{"formula": "isolated Cs atom on unsupported graphene with a 21.8° tilt GB made up of five- and seven-membered rings", "case": "TS for passing through the sheet", "xc": "r2SCAN+rVV10", "remark": "the spin state depends on the k-mesh", "Hirshfeld spin moment of Cs [μ_B]": 0.28, "total magnetisation [μ_B]": 2.06}
{"formula": "lone Cs atom on a substrate-free pristine 1T-HfS2 single layer", "case": "TS for passing through the sheet", "xc": "r2SCAN+rVV10", "remark": "the spin state depends on the k-mesh", "Hirshfeld spin moment of Cs [μ_B]": 0.00, "total magnetisation [μ_B]": 1}
{"formula": "single Cs atom on freestanding pristine monolayer 1H-MoSe2", "case": "at the site where it adsorbs", "xc": "r2SCAN+rVV10", "remark": "the spin state depends on the k-mesh", "Hirshfeld spin moment of Cs [μ_B]": 0.00, "total magnetisation [μ_B]": 1}
{"formula": "one Cs atom on free-standing monolayer 1H-MoS2 with O in place of one S of the upper face", "case": "where it lands from above", "xc": "r2SCAN+rVV10", "remark": "the spin state depends on the k-mesh", "Hirshfeld spin moment of Cs [μ_B]": 0.00, "total magnetisation [μ_B]": 1}